DFT results

HSE06 run on PtGeSb in Pbca finished: calculated energy gap = 0.29 eV
r2SCAN run on La16Si11Sb in P-4 finished: V/N = 29.5 Å3/atom